First-principles data

Q: What does SevenNet-l3i5 (machine-learned potential) give for lithium tantalum niobium oxide (Li2TaNbO6) (R-3) (+2% biaxial strain in the (0001) plane)?
A: The cell volume per atom is 11 A^3/atom.

Task: estimate the PBE result for Rb2GeS3 (C2/m) (-1% biaxial strain in the (100) plane).
Answer: strain-induced change in total energy 1.065 meV/atom and average in-plane stress (tensile positive) -0.327 GPa

Task: estimate the PET-MAD-S 1.6 (machine-learned potential) result for zirconium niobium nitride (ZrNbN2) (R-3m).
Answer: cell volume per atom 11 A^3/atom

Task: estimate the PBE result for Ga4AlP2Sb3 (R3m).
Answer: cell volume per atom 27 A^3/atom

Q: What does PBEsol give for GeSi2C2Sn (P3m1) (+1.5% biaxial strain in the (0001) plane)?
A: The a is 3.545 Å, the lattice parameter c is 17.51 Å, the mass density is 4.734 g/cm3, the mean nearest-neighbour (NN) spacing is 2.099 Å, the d_min(C–first shell) is 1.889 Å and the maximum distance from C to its first-shell neighbors is 2.205 Å.

Q: What does PET-MAD-S 1.6 (machine-learned potential) give for tantalum tungsten molybdenum nitride (Ta3WMo4N4) (P4mm)?
A: The bulk modulus is 256 GPa.

Task: estimate the r²SCAN result for lithium bismuth oxide (LiBiO3) (R-3c) (remark: doubtful).
Answer: hole effective mass (harmonic mean over directions) 2.549 mₑ

Task: estimate the PBEsol result for CdZnSSe (P3m1) (on the lattice of HgZnSSe).
Answer: mean nearest-neighbour (NN) spacing 2.450 Å and average Cd-site bond length (4 nearest neighbors) 2.561 Å

Q: What does PBEsol give for RbLaGe2O6 (P4/mmm) (on the lattice of RbLaSn2O6)?
A: The mean nearest-neighbour (NN) spacing is 2.195 Å and the average Ge-site bond length (6 nearest neighbors) is 2.057 Å.

Q: What does PBE+D3(BJ) give for NbVS3Te (P3m1)?
A: The formation energy from the elements is -0.9 eV/atom.

Task: estimate the optB88-vdW result for zirconium platinum sulfide (ZrPtS4) (C2/m).
Answer: hole effective mass (harmonic mean over directions) 0.844 mₑ

Task: estimate the PBEsol result for NaLaPb2O6 (Amm2).
Answer: mass density 7.402 g/cm3, mean nearest-neighbour (NN) spacing 2.188 Å, a 8.546 Å, unit-cell edge length b 5.884 Å, lattice parameter c 6.000 Å and average Pb-site bond length (6 nearest neighbors) 2.150 Å